Simulation summary

Task: estimate the GGA-PBE result for hexagonal Ni2PI (P-6m2, hexagonal).
Answer: enthalpy of formation 0.0 eV/atom

Q: What does r2SCAN+rVV10 give for HfZrO4 (Pmmn)?
A: The enthalpy of formation is -3.8 eV/atom.

Q: What does PBE+D3(BJ) give for monoclinic In3GaTe4 (Cm, monoclinic)?
A: The enthalpy of formation is -0.3 eV/atom.

Q: What does WC give for In4SiO8 (C2/m) (remark: doubtful: it includes the strain energy of another functional's geometry)?
A: The enthalpy of formation is -1.7 eV/atom.

Q: What does PET-MAD-S 1.6 (machine-learned potential) give for trigonal Cd5HgSe2Te4 (P3m1, trigonal)?
A: The enthalpy of formation is -0.6 eV/atom.

Task: estimate the GGA-PBEsol result for NbPtS2Se2 (Imm2).
Answer: enthalpy of formation -0.6 eV/atom

Task: estimate the GGA-PBE result for tetragonal InH2F (P4/mmm, tetragonal).
Answer: enthalpy of formation -0.7 eV/atom

Task: estimate the r2SCAN meta-GGA result for rhombohedral PbLaSn2O6 (R32, rhombohedral) (remark: doubtful: it includes the strain energy of another functional's geometry).
Answer: enthalpy of formation -2.1 eV/atom